DFT-PBEsol gives monoclinic Ag2Co2TeO6 [C2/m] a DOS near E_F (about ±0.4 eV) of 0.542 states/eV per atom, a spin polarization near the Fermi level of -67.70 % and a largest atomic spin magnetic moment of 2.539 μ_B.
PET-OMat-S (machine-learned potential) predicts that rhombohedral B4P2AsSb [R3m] (remark: without LO-TO splitting) has a highest Γ-point phonon frequency of 777 cm-1.
DFT-PBEsol predicts that NaAg3ZrSe3S [R3m] has an electron band mass of 0.26 m_0.
PET-OMat-S (machine-learned potential) predicts that tetragonal TiVO4 [I41md] has a maximum phonon frequency at Γ (simulation cell) of 767.9 cm-1 and a formation energy referenced to the P42/mnm phases of VO2 and TiO2 of 13.85 meV atom⁻¹.